DFT results

1. Mo/o-Hf0.5Zr0.5O2/Mo stack in short circuit ((001)-oriented Pca2_1 film, (110)-oriented metal), 8 cation planes thick, ordered alloy, bcc Mo strained to fit the film, abrupt single-domain model, polarization counted from cubic fluorite, with Zr in place of all the outermost cations at its top interface, polarized toward the top interface: r2SCAN+rVV10 (remark: not checked against measurements) out-of-plane electric field in the film (negative if it opposes the polarization) 2.9 MV/cm
2. a shorted capacitor of wurtzite Al0.67Sc0.33N (0001) between Mo(110) electrodes, 8 cation planes thick, ordered alloy with zigzag chains of the rarer cation, bcc Mo strained to fit the film, single domain, with 1/3 F added for each outermost cation at its top interface, polarized toward the top interface: r2SCAN+rVV10 (remark: not checked against measurements) out-of-plane electric field in the film (negative if it opposes the polarization) 2.1 MV/cm